Calculated properties

According to BLYP, body-centered cubic V ([111] axis strained uniaxially by -0.75%) has a calculated bandgap of 0.0 eV. In experiments on unstrained V (Im-3m), the band gap is 0 eV (a metal, no gap). According to MS-B86bl, tetragonal Sr₂LaNbO₆ (space group #87) has an average volume per atom of 16 A^3/atom.